At the DD-PBE0 on HSE06 geometries level, a Cd dopant on an In site (Cd(In)) in c-diindium trioxide (charge 0, spin 1/2, on the In site with 6 O at a mean 2.19 Å, about C2 symmetry, nucleus: Cd with 6 O at 2.14 to 2.35 Å, part of the defect, 2.14 Å from the atom with the most spin) (remark: the isotropic part lacks core polarization) shows an isotropic ¹¹¹Cd hyperfine coupling a of 619 MHz and an axial ¹¹¹Cd hyperfine coupling b (A∥ = a + 2b) of 51.4 MHz.